Q: What does HISS give for BaCuGaSn2 [I4mm]?
A: The calculated electronic band gap is 0.00 eV.

Q: What does LDA give for AlNi2Zr [P63/mmc]?
A: The calculated electronic band gap is 0.00 eV.
Experiment gives AlNi2Zr (Heusler, Fm-3m) a band gap of 0 eV (a metal, no gap).

Task: estimate the HSE06 result for Cd2Pb2SSe3 [R3m].
Answer: calculated electronic band gap 0.94 eV

Task: estimate the PBEsol result for ordered Li0.5Na0.5Cl [I-42d].
Answer: calculated electronic band gap 5.12 eV

Q: What does HSE06 give for ScGaAlN3 [I4mm] (-1.6% uniaxial strain along [001])?
A: The calculated electronic band gap is 1.95 eV.

Task: estimate the HSE06 result for AlBa4Mg [P4/mmm].
Answer: calculated electronic band gap 0.00 eV

Task: estimate the r2SCAN result for SnZrCl6 [R-3].
Answer: calculated electronic band gap 2.51 eV

Q: What does OFR2 give for AsBi3Ga4 [P-43m]?
A: The calculated electronic band gap is 0.00 eV.